Computed values

Hf1 Os1 (Pm3̄m, #221), (110) surface plane, 9.1 Å film by GGA-PBE => electronic DOS in a window of about ±0.2 eV centered on the Fermi energy 0.626 states/eV per atom
C4 Ge1 Si3 Sn2 (P3m1, #156), neutral Si vacancy (V_Si) (next to 4 C), 40-atom cell, from the pure elements by PET-MAD-S 1.6 (machine-learned potential) => defect formation enthalpy ΔHf 5.50 eV
Al1 As4 B6 In1 P4 (P1, #1) by PET-MAD-S 1.6 (machine-learned potential) => polycrystalline shear modulus in the Voigt-Reuss-Hill approximation 82.08 GPa, polycrystalline Young's modulus (Hill) 199.6 GPa, highest Γ-point phonon frequency of the simulation cell 724.8 cm-1, E_mix (ref. B₃AlP₂As₂ and B₃InP₂As₂, both Cm) 4.554 meV/atom
Al1 Ga5 N6 (R3, #146), As replacing N (As_N) (site 2 of 4), 1 in 24 by r²SCAN => a 5.553 Å, cell parameter along the c axis 15.66 Å, mean distance between the dopant and its 4 nearest neighbours 2.261 Å, per-atom volume change ΔV/V0 3.185 %
HfGeSn4N8 (Pm) by SCAN => theoretical bandgap 0.87 eV
C1 Hf2 N2 Zr1 (Imm2, #44) by WC (remark: doubtful: it includes the strain energy of another functional's geometry) => formation enthalpy -1.84 eV per atom
Ba1 S3 Se1 (P2₁/m, #11), (100) surface plane, 10.9 Å film by GGA-PBEsol => valence band maximum below the vacuum level 4.83 eV
α-NaFeO2-type KBiS₂, (101̄0) surface plane, 3.6 Å film by PBE+D3 => electron work function 3.73 eV
O4 Ti1 Zr1 (P2/c, #13), (001) surface plane, 5.1 Å film by GGA-PBEsol => mean nearest-neighbour distance 1.939 Å, distance between the top and bottom atomic planes of the slab 3.509 Å, minimum atomic pair distance r_min 1.901 Å
Cd4 Pb1 Se5 (Imm2, #44) by HSE06@PBE => theoretical Eg^dir 1.946 eV
Mg1 O4 Sn3 (I4mm, #107) by SevenNet-0+D3(BJ) (machine-learned potential) => compression modulus 26 GPa
Nb1 P1 (I4₁md, #109), (110) surface plane, 8.2 Å film by PET-MAD-S 1.6 (machine-learned potential) => specific surface energy 2.22 J/m²